Relaxed structures from a DFT study of S on P's site at the perfect screw dislocation in InP (F-43m)

They can include metastable forms and reference structures, such as a clean host or a free molecule. Learned potentials proposed many of the starting structures, and made any amorphous part.

The defect in the dipole's cell (In288P287S, charge +1), relaxed in r2SCAN:
576
Lattice="22.1075 -20.4519 2.0873 21.4886 20.4519 -2.0897 0 0 16.707" pbc="T T T"
In 31.319 10.643 -1.021
P 14.4 9.717 -0.794
P 28.896 9.848 -0.795
In 14.395 7.162 -0.703
P 26.492 6.43 -0.603
P 21.649 9.806 -0.568
In 16.807 10.589 -0.635
In 24.059 10.678 -0.612
P 16.805 13.146 -0.602
In 26.46 14.11 -0.638
P 19.253 6.375 -0.542
In 21.659 7.249 -0.52
P 24.051 13.237 -0.539
In 19.209 14.022 -0.509
In 19.283 3.824 -0.382
P 19.188 16.577 -0.347
In 21.585 17.461 -0.326
In 42.375 0.416 0.024
P 21.497 20.01 -0.026
In 6.025 0.495 0.106
In 31.26 0.552 0.184
P 26.749 -3.801 0.411
In 14.695 -3.072 0.412
P 5.92 3.035 0.417
In 37.409 3.743 0.45
In 29.166 -2.922 0.511
P 35.01 2.825 0.632
P 12.347 -4.046 0.738
In 8.331 3.846 0.679
In 12.281 -6.563 0.82
P 8.332 6.414 0.785
P 31.631 -7.217 0.86
In 32.551 7.228 0.922
P 10.749 9.776 1.02
P 32.55 9.791 1.031
In 10.752 7.21 1.133
P 9.836 -7.25 1.185
In 34.031 -6.372 1.237
P 33.991 -3.778 1.337
In 30.124 3.964 1.326
P 30.114 6.497 1.252
In 13.175 10.585 1.251
In 27.692 10.702 1.326
P 13.232 2.889 1.379
P 15.618 6.336 1.422
P 27.695 13.266 1.414
P 11.15 -0.614 1.52
In 18.028 7.202 1.531
In 25.282 7.283 1.49
P 18.02 9.759 1.469
P 25.279 9.841 1.465
In 20.428 10.632 1.522
In 15.583 13.998 1.47
P 4.943 -3.782 1.643
In 36.432 -3.035 1.637
In 7.341 -2.877 1.564
P 27.742 3.019 1.631
In 15.63 3.778 1.583
P 22.876 6.407 1.574
P 20.418 13.189 1.578
In 22.824 14.063 1.568
P 20.496 2.966 1.738
In 22.896 3.852 1.73
P 22.791 16.618 1.745
P 36.253 -0.489 1.975
In 13.459 0.382 2.003
In 27.706 0.458 1.978
P 18.202 -0.467 2.111
P 25.334 -0.415 2.063
In 20.593 0.424 2.061
In 38.69 0.38 2.088
In 2.385 0.458 2.079
P 7.238 -0.355 2.173
P 20.807 -17.482 2.404
In 23.208 -16.604 2.41
P 23.102 -3.831 2.391
In 18.279 -3.013 2.385
In 25.506 -2.946 2.449
P 20.735 -7.258 2.545
P 15.882 -3.891 2.526
P 38.646 2.921 2.504
In 4.722 3.874 2.522
P 23.186 -14.029 2.572
In 18.319 -13.273 2.62
In 25.607 -13.186 2.643
In 23.143 -6.375 2.583
P 15.913 -14.14 2.711
P 18.322 -10.71 2.656
P 25.583 -10.623 2.685
In 20.691 -9.789 2.692
P 28.002 -7.177 2.723
In 15.884 -6.442 2.67
P 30.461 -3.756 2.709
In 11.035 -3.018 2.697
In 28.006 -9.733 2.814
P 9.554 3.124 2.839
In 33.784 3.768 2.832
In 13.48 -9.855 2.888
P 13.486 -7.302 2.923
In 30.43 -6.327 2.907
P 33.782 6.338 2.953
In 9.486 0.588 3.089
In 31.283 0.587 3.136
In 31.329 10.67 3.158
P 35.285 -7.311 3.302
In 8.625 -6.331 3.318
P 11.985 6.345 3.272
P 31.35 3.122 3.387
In 11.991 3.774 3.393
In 28.903 7.295 3.386
P 14.382 9.759 3.387
P 28.907 9.854 3.393
P 8.663 -3.757 3.516
In 32.838 -3.019 3.526
In 14.396 7.196 3.477
In 16.799 10.604 3.541
In 26.458 14.1 3.533
P 19.244 6.357 3.636
P 26.496 6.44 3.574
P 21.647 9.795 3.608
In 24.055 10.668 3.566
P 16.79 13.163 3.573
P 24.05 13.226 3.635
P 37.68 -3.898 3.697
P 16.855 2.917 3.719
In 26.519 3.884 3.703
In 21.651 7.238 3.654
In 19.198 14.031 3.67
In 40.079 -3.021 3.837
In 3.702 -2.948 3.777
P 24.119 3.006 3.831
In 19.263 3.8 3.798
P 19.167 16.588 3.835
In 21.568 17.469 3.858
P 39.997 -0.47 4.11
P 29.036 -0.355 4.054
In 16.895 0.382 4.136
In 24.186 0.462 4.143
P 14.457 -0.488 4.249
P 3.534 -0.411 4.16
P 21.809 -0.441 4.16
In 35.257 0.379 4.221
In 42.389 0.415 4.162
In 5.908 0.455 4.247
P 21.462 20.017 4.163
P 24.425 -17.443 4.479
In 19.566 -16.661 4.518
P 19.502 -3.876 4.478
In 21.897 -2.982 4.463
In 19.517 -6.425 4.649
P 26.743 -3.779 4.584
In 14.631 -3.031 4.588
P 5.944 3.019 4.595
In 37.423 3.774 4.647
P 19.547 -14.099 4.684
P 26.804 -14.021 4.741
In 21.948 -13.224 4.671
P 21.969 -10.662 4.704
P 17.117 -7.303 4.735
P 24.365 -7.212 4.681
In 29.144 -2.874 4.663
P 32.948 -0.615 4.703
In 14.706 -13.285 4.839
In 17.115 -9.855 4.777
In 24.374 -9.763 4.761
In 26.779 -6.334 4.781
P 35.027 2.888 4.846
In 29.216 -13.17 4.926
P 14.716 -10.73 4.926
P 29.205 -10.614 4.919
P 12.192 -3.777 4.888
In 8.328 3.963 4.9
P 31.634 -7.249 5.039
In 12.227 -6.369 4.991
P 8.316 6.497 4.974
In 32.542 7.212 5.089
In 31.631 -9.807 5.153
P 10.75 9.79 5.199
P 32.549 9.778 5.199
In 10.757 7.228 5.307
P 9.832 -7.215 5.367
In 34.085 -6.567 5.404
P 30.127 6.418 5.439
P 34.144 -4.049 5.485
In 30.124 3.851 5.546
In 13.173 10.593 5.469
In 27.68 10.704 5.5
P 13.214 2.826 5.59
P 15.61 6.312 5.592
P 18.018 9.754 5.638
P 25.274 9.833 5.643
P 27.677 13.259 5.595
In 7.364 -2.923 5.715
P 22.871 6.407 5.75
In 18.02 7.193 5.705
In 25.277 7.274 5.669
In 20.427 10.63 5.695
P 20.422 13.19 5.747
In 15.582 13.989 5.666
In 22.83 14.068 5.74
P 4.951 -3.797 5.812
In 36.497 -3.079 5.811
P 27.716 3.04 5.809
In 15.615 3.747 5.769
P 20.498 2.966 5.91
In 22.899 3.854 5.901
P 22.805 16.625 5.911
In 9.461 0.551 6.041
In 27.823 0.503 6.119
P 18.197 -0.483 6.205
P 36.566 -0.538 6.177
P 25.421 -0.393 6.242
In 20.578 0.42 6.198
P 7.121 -0.415 6.299
In 38.898 0.396 6.268
In 2.368 0.453 6.294
In 13.354 0.344 6.435
In 18.268 -3.026 6.542
P 20.803 -17.491 6.575
In 23.202 -16.61 6.583
P 23.119 -3.822 6.579
In 25.521 -2.928 6.635
P 23.184 -14.051 6.74
P 20.737 -7.259 6.741
P 15.873 -3.911 6.656
P 38.684 2.924 6.677
In 4.714 3.875 6.672
In 18.328 -13.251 6.792
In 25.591 -13.176 6.823
P 25.586 -10.619 6.85
In 20.736 -9.813 6.8
In 15.887 -6.463 6.825
In 23.143 -6.373 6.754
P 30.411 -3.795 6.849
P 15.924 -14.118 6.904
P 18.333 -10.692 6.852
P 27.991 -7.202 6.894
In 13.479 -9.865 7.022
In 28.001 -9.759 6.988
P 13.477 -7.308 7.017
P 32.946 -0.614 6.965
P 9.543 2.986 6.968
In 33.737 3.778 7.034
In 30.408 -6.352 7.071
In 11.041 -3.128 7.13
P 33.765 6.346 7.135
In 31.322 10.643 7.332
In 32.841 -3.129 7.448
P 11.97 6.339 7.443
In 8.604 -6.351 7.51
In 11.942 3.773 7.544
In 28.894 7.297 7.531
P 35.276 -7.303 7.56
P 11.15 -0.613 7.612
P 31.341 2.99 7.61
P 14.399 9.717 7.56
P 28.898 9.849 7.558
P 8.613 -3.793 7.73
In 14.394 7.162 7.651
In 16.806 10.588 7.719
In 24.059 10.678 7.742
In 26.46 14.11 7.716
P 19.253 6.375 7.812
P 26.493 6.431 7.751
In 21.659 7.248 7.833
P 21.649 9.805 7.786
P 16.805 13.145 7.752
P 24.051 13.237 7.814
In 19.209 14.021 7.845
P 37.67 -3.909 7.92
In 3.719 -2.936 7.946
P 16.887 2.93 7.9
In 26.511 3.875 7.907
In 40.066 -3.027 8.034
P 24.107 3.005 8.008
In 19.283 3.823 7.972
P 19.188 16.576 8.008
In 21.585 17.46 8.029
In 35.15 0.341 8.14
P 3.621 -0.395 8.338
P 21.773 -0.433 8.326
P 28.921 -0.413 8.28
In 17.102 0.402 8.307
In 24.167 0.458 8.285
P 21.498 20.008 8.328
P 14.771 -0.535 8.399
P 39.992 -0.482 8.371
In 42.374 0.413 8.378
In 6.023 0.497 8.46
In 31.26 0.554 8.537
In 21.878 -2.976 8.631
P 24.417 -17.447 8.658
In 19.588 -16.639 8.694
P 19.479 -3.866 8.653
In 21.964 -13.212 8.833
In 19.505 -6.419 8.819
P 26.754 -3.797 8.764
In 14.699 -3.075 8.765
P 5.918 3.038 8.769
In 37.407 3.743 8.801
P 19.562 -14.085 8.854
P 26.805 -14.017 8.916
P 21.963 -10.654 8.881
In 17.102 -9.85 8.95
In 24.37 -9.775 8.925
P 17.1 -7.292 8.917
P 24.365 -7.222 8.854
In 29.168 -2.918 8.864
In 14.69 -13.263 9.017
In 26.775 -6.348 8.953
P 35.009 2.824 8.986
In 8.328 3.847 9.032
In 29.21 -13.146 9.136
P 14.69 -10.698 9.106
P 29.215 -10.591 9.108
P 12.348 -4.047 9.091
P 8.33 6.415 9.136
P 31.632 -7.216 9.214
In 12.284 -6.564 9.173
In 31.644 -9.784 9.336
In 32.551 7.228 9.275
P 10.747 9.776 9.374
P 32.554 9.791 9.385
P 9.839 -7.25 9.538
In 10.749 7.211 9.486
In 34.031 -6.371 9.59
P 30.115 6.498 9.606
In 13.173 10.585 9.605
P 33.992 -3.778 9.69
P 13.232 2.889 9.732
In 30.124 3.965 9.68
In 27.693 10.702 9.679
P 15.618 6.335 9.774
In 25.283 7.283 9.844
P 18.02 9.759 9.822
P 25.28 9.841 9.818
P 27.696 13.265 9.768
In 15.582 13.998 9.824
In 7.341 -2.877 9.917
P 11.151 -0.614 9.873
In 15.63 3.777 9.936
P 22.876 6.407 9.927
In 18.027 7.201 9.884
In 20.428 10.632 9.876
P 20.418 13.189 9.932
In 22.824 14.063 9.922
P 4.943 -3.782 9.997
In 36.432 -3.035 9.99
P 27.742 3.02 9.985
P 20.496 2.966 10.091
In 22.896 3.851 10.084
P 22.791 16.617 10.099
P 36.253 -0.488 10.328
In 27.706 0.459 10.332
P 25.334 -0.414 10.417
In 13.46 0.381 10.355
In 20.593 0.424 10.414
In 38.69 0.38 10.44
In 2.385 0.456 10.436
P 18.203 -0.47 10.465
P 7.238 -0.355 10.525
P 23.102 -3.833 10.743
In 18.282 -3.017 10.738
P 20.807 -17.489 10.756
In 23.206 -16.604 10.763
In 25.505 -2.947 10.799
P 23.183 -14.046 10.914
P 20.729 -7.268 10.912
In 23.133 -6.382 10.915
P 15.885 -3.895 10.88
P 38.646 2.92 10.856
In 4.722 3.873 10.875
In 18.32 -13.265 10.953
In 25.591 -13.176 10.996
P 18.327 -10.704 11.022
P 25.592 -10.615 11.023
In 20.729 -9.822 10.962
In 15.891 -6.448 11.018
In 11.036 -3.02 11.05
P 15.914 -14.142 11.064
P 28.006 -7.177 11.075
P 30.463 -3.754 11.062
In 13.486 -9.857 11.24
In 28.002 -9.734 11.166
P 9.555 3.124 11.191
In 33.784 3.767 11.184
P 13.49 -7.303 11.277
In 30.43 -6.327 11.26
P 33.782 6.338 11.306
In 9.486 0.588 11.441
In 31.283 0.587 11.489
In 31.329 10.67 11.51
P 11.986 6.345 11.624
P 35.285 -7.31 11.656
In 8.626 -6.331 11.671
P 31.35 3.122 11.74
In 11.991 3.774 11.745
In 28.903 7.295 11.739
P 14.382 9.76 11.74
P 28.908 9.854 11.746
In 14.397 7.196 11.83
P 8.664 -3.757 11.869
In 32.838 -3.018 11.88
P 26.496 6.439 11.927
In 16.799 10.604 11.895
In 24.055 10.668 11.919
P 16.79 13.164 11.927
In 26.458 14.099 11.886
P 19.244 6.357 11.989
In 21.651 7.237 12.008
P 21.647 9.795 11.961
P 24.05 13.226 11.989
In 19.198 14.032 12.023
P 37.68 -3.897 12.051
In 3.703 -2.95 12.131
P 16.855 2.917 12.072
In 26.519 3.884 12.057
In 40.079 -3.019 12.19
P 24.119 3.006 12.185
In 19.263 3.8 12.152
P 19.167 16.589 12.189
In 21.568 17.47 12.211
P 29.036 -0.355 12.407
P 39.998 -0.468 12.463
P 3.535 -0.413 12.515
P 21.809 -0.441 12.514
In 16.895 0.382 12.488
In 42.39 0.416 12.515
In 24.186 0.462 12.496
P 21.462 20.02 12.517
P 14.457 -0.488 12.602
In 35.257 0.379 12.575
In 5.909 0.453 12.6
P 24.426 -17.446 12.835
P 19.501 -3.876 12.838
In 21.896 -2.983 12.811
In 19.565 -16.662 12.863
P 26.742 -3.78 12.936
In 14.631 -3.032 12.939
P 5.946 3.017 12.947
P 19.546 -14.099 13.025
In 21.948 -13.226 12.997
P 24.364 -7.213 13.022
In 19.516 -6.426 12.993
In 29.143 -2.874 13.015
In 37.423 3.773 12.996
P 26.805 -14.021 13.089
P 21.968 -10.664 13.057
In 17.115 -9.856 13.119
In 24.373 -9.765 13.087
P 17.117 -7.303 13.094
In 26.777 -6.335 13.127
P 32.949 -0.614 13.057
In 14.706 -13.286 13.187
P 12.193 -3.778 13.241
P 35.028 2.889 13.2
In 29.216 -13.171 13.279
P 14.717 -10.731 13.285
P 29.204 -10.615 13.273
In 12.227 -6.37 13.341
In 8.331 3.962 13.254
P 8.319 6.496 13.326
P 31.634 -7.249 13.393
In 32.542 7.212 13.442
In 31.63 -9.807 13.509
P 10.751 9.79 13.554
P 32.546 9.777 13.553
P 9.832 -7.215 13.72
In 10.76 7.227 13.661
In 34.084 -6.566 13.758
P 34.145 -4.048 13.839
P 30.126 6.417 13.793
In 13.174 10.593 13.823
P 13.214 2.826 13.943
In 30.124 3.85 13.899
P 15.61 6.313 13.944
In 27.68 10.704 13.853
P 27.676 13.259 13.949
In 25.277 7.274 14.023
P 18.018 9.754 13.991
P 25.274 9.833 13.996
In 20.428 10.631 14.048
In 15.582 13.99 14.02
In 7.365 -2.924 14.068
In 15.615 3.748 14.122
P 22.87 6.407 14.103
In 18.02 7.194 14.058
P 20.423 13.19 14.1
In 22.83 14.068 14.093
P 4.952 -3.799 14.166
In 36.497 -3.077 14.165
P 27.716 3.039 14.163
P 20.498 2.966 14.263
In 22.898 3.854 14.255
P 22.806 16.626 14.264
In 9.462 0.55 14.393
P 36.568 -0.534 14.531
In 27.823 0.501 14.472
P 18.195 -0.48 14.56
P 25.42 -0.394 14.595
In 20.577 0.42 14.551
In 38.9 0.399 14.621
In 2.368 0.453 14.647
P 7.122 -0.416 14.652
In 13.354 0.344 14.788
P 20.803 -17.486 14.926
In 23.203 -16.613 14.935
P 23.117 -3.821 14.931
In 18.264 -3.021 14.894
P 15.87 -3.907 15.01
In 25.521 -2.929 14.985
P 38.686 2.931 15.029
In 4.72 3.867 15.026
P 23.189 -14.037 15.079
In 18.325 -13.261 15.122
In 20.691 -9.79 15.07
P 20.74 -7.253 15.109
In 23.149 -6.37 15.088
In 25.607 -13.188 15.177
P 18.325 -10.7 15.218
P 25.574 -10.628 15.191
P 27.986 -7.204 15.245
In 15.879 -6.458 15.174
P 30.41 -3.797 15.203
P 15.922 -14.119 15.256
In 28.002 -9.76 15.341
P 32.947 -0.615 15.32
P 9.544 2.985 15.321
In 13.474 -9.864 15.374
P 13.473 -7.308 15.371
In 30.407 -6.354 15.424
In 33.737 3.777 15.388
In 11.04 -3.128 15.483
P 33.765 6.346 15.488
In 32.841 -3.131 15.802
P 11.971 6.338 15.797
P 35.276 -7.303 15.914
In 8.604 -6.352 15.863
In 11.943 3.772 15.898
In 28.893 7.297 15.885
P 11.151 -0.613 15.964
P 31.341 2.989 15.964
P 8.613 -3.793 16.084
P 37.67 -3.908 16.274
In 3.719 -2.936 16.298
P 16.887 2.932 16.254
In 26.51 3.874 16.261
In 40.066 -3.024 16.388
P 24.107 3.004 16.362
In 35.151 0.341 16.495
P 28.919 -0.416 16.634
In 24.167 0.457 16.638
P 39.993 -0.478 16.725
P 3.622 -0.395 16.69
P 21.772 -0.434 16.68
In 17.101 0.406 16.661
P 14.77 -0.533 16.753
P 24.418 -17.443 17.012
In 19.592 -16.64 17.046
P 19.477 -3.862 17.007
In 21.878 -2.976 16.984
P 19.549 -14.069 17.206
In 21.967 -13.304 17.184
S 21.958 -10.652 17.235
P 24.348 -7.214 17.208
In 19.488 -6.41 17.172
P 26.814 -14.023 17.27
In 17.087 -9.838 17.304
In 24.46 -9.746 17.282
P 17.089 -7.285 17.271
In 26.779 -6.351 17.307
In 14.69 -13.263 17.37
In 29.22 -13.148 17.49
P 14.684 -10.697 17.46
P 29.212 -10.593 17.462
In 31.645 -9.785 17.69
